DFT results

## Ag3Bi (Pmmn)
hybrid DFT (HSE06) results
density of states within about 0.4 eV of the Fermi level: 0.237 states/eV per atom
highest zone-centre vibration of the computed cell: 125.3 cm⁻¹

## L10 IrMn, under uniaxial strain of +2.25% in the [001] direction
DFT (r2SCAN) results
density of states within about 0.4 eV of the Fermi level: 1.132 states/eV per atom
highest zone-centre vibration of the computed cell: 243.7 cm⁻¹
largest spin moment on one atom: 3.485 μB
energy relative to the unstrained cell: 3.552 meV/atom
uniaxial stress, positive in tension: 3.396 GPa